Simulation summary

Calculations on a lattice N atom given an initial recoil energy in BN (boron nitride) (h-BN structure, bonded to 3 B, 192-atom cell, 0 K, r2SCAN+rVV10 lattice parameters, PKA direction [0.16 -1 0.84 0.47] in four-index notation, 60° off-bond, 1.0 Å impact parameter on the N atom 4.2 Å ahead, individual trajectory, recoil energy 24.8 eV) with r2SCAN molecular dynamics yield a final number of boron vacancies (V_B) of 0.00, a final number of nitrogen vacancies (V_N) of 1, a residual misplaced atom count (interstitial, shifted or anti-site) of 2, a number of same-species replacements of 0.00 and a final PKA displacement of 3.8 Å.